Within PBE0-D3(BJ)//ωB97X-D3(BJ), gaseous ZnH(OtBu) (name: (tert-butoxo)hydridozinc) (remark: not checked against measurements) is found to have an IP_vert of 9.15 eV and an adiabatic ionisation potential (AIP) of 8.74 eV.
Within r²SCAN+rVV10, the reaction O-H* + MoCl5 → O-MoCl4* + HCl at a full inhibitor layer of butyl(dimethylamino)dimethylsilane (bound by SiMe2(nBu)(NMe2) + H* → SiC6H15* + C2H7N; 2.7 per nm²), less one molecule per cell, on amorphous Al2O3 with 7.2×10¹⁴ OH/cm² (slab cell with a surface area of 1.11 nm²) (remark: an unconfirmed saddle; one patch of a glass that a learned potential made; the reference layer relaxed to a lower form; the slab has a lower form) is found to have a transition-state Bader charge of the reacting O atom of -1.27 e, a transition-state Bader charge of the reacting H atom of 0.51 e, a transition-state Bader charge of the reacting Mo atom of 2.20 e and a transition-state Bader charge of the reacting Cl atom of -0.52 e.
Within HSE06 + Boltzmann transport with a constant mean free path, B20 PtAl (relaxed using the r2SCAN functional) (remark: the same calculation in r2SCAN missed its lab check) is found to have an apparent carrier concentration from the magnitude of the mean Hall coefficient at 295 K of 0.399 ×10²² cm⁻³ and a μ_H(295 K) per nm of mean free path of 4.01 cm²/Vs.
a bilayer of α-In2Se3-type Ga2Se3 (fourfold side down) in AbBcA BaAcB stacking (stacking sequence read from the bottom up, capital letters denote anions) was studied in rev-vdW-DF2 (remark: not checked against measurements; rough, as the gap is nearly or fully closed), where its calculated energy band gap equals 0.05 eV.
the 180° DW on (31-40) in wurtzite-type GaN (IDB* with kinks 3.5 u.c. apart, migration step = shift of the existing kinks, +3% biaxial strain ⊥ c) was studied in DFT-PBEsol (remark: not checked against measurements), where its domain wall formation energy per unit area equals 293.8 mJ/m², its energy barrier for domain-wall motion by one step, per unit area equals 117.9 mJ/m² and its polarization jump across the domain wall equals 246.4 μC/cm².
Interstitial C next to interstitial N in diamond cubic Si (Fd-3m) (charge -1, Cs symmetry, local vibrational mode: the 5th highest of 6, mostly of atoms other than the defect's N and C) was studied in DFT-r2SCAN, where its fraction of the mode's kinetic energy on a Si atom 1.77 Å from the defect's N atom equals 0.42, its fraction of the mode's kinetic energy on a Si atom 1.74 Å from the defect's N atom equals 0.33, its fraction of the mode's kinetic energy on a Si atom 1.71 Å from the defect's N atom equals 0.09, its proportion of the vibrational mode's kinetic energy localised on the nitrogen of the defect equals 0.03 and its fraction of the mode's kinetic energy on a Si atom 1.77 Å from the defect's C atom equals 0.03.
Within HSE06 on r²SCAN+rVV10 geometries, a substrate-free Hf0.5Zr0.5O2 film 4 cation layers thick, cut parallel to the (011) plane of the monoclinic P21/c crystal (Hf and Zr alternating from plane to plane, clean and uncapped) (remark: this method missed its lab check; the k-mesh can miss a band edge) is found to have an IE from the bulk valence band edge (two-face mean) of 7.01 eV.
Within DFT-r2SCAN, a Ga atom (neighbours O at 1.87, 1.89 and 1.89 Å; nearest metal Zn at 3.07 Å; 1.91 Å from the defect) with the most spin in its sphere at an O vacancy holding one H (charge 0; as H on metal; the missing O was bonded to 2 Ga and 1 Zn; nearest metals Ga at 1.9 Å, Ga at 1.9 Å, Zn at 2.0 Å, Ga at 3.6 Å and Ga at 3.6 Å) in amorphous Ga-Zn-O with Ga:Zn = 1:1 (remark: a learned potential made the glass; it may ionize in a larger cell; this form is never the stable one in HSE06) is found to have an atomic s spin population ρ_s in the PAW sphere of 0.173 electrons, a p component of the local spin magnetization in the PAW sphere of 0.107 electrons and a l = 2 spin population in the atom's PAW augmentation sphere of 0.002 electrons.